1. 4H-SiC (P63mc), As on Si's site next to interstitial H, on the quasi-cubic site of Si, net spin 1 μB at charge +1 and 0 μB at charge 0, in a metastable form at charge +1: r2SCAN meta-GGA (remark: one charge is never the lowest (negative U); such energies were too low in their lab check) Eem for electron capture at q = +1 (vertical, if radiative) 1.72 eV, vertical optical ionization energy, hole to the valence band, initial charge state +1 0.88 eV
2. wurtzite gallium mononitride, As-F pair (AsN–FN), N↑ − N↓ equivalent to 1 μB at q = +1 and 0 μB at q = 0: HSE06 hybrid DFT (remark: one charge is never the lowest (negative U); such energies were too low in their lab check) Eem for electron capture at q = +1 (vertical, if radiative) 0.21 eV, vertical photoionization energy for electron emission from charge state 0 2.21 eV, vertical photoluminescence energy for hole capture at charge 0 1.00 eV, vertical optical ionization energy, hole to the valence band, initial charge state +1 3.00 eV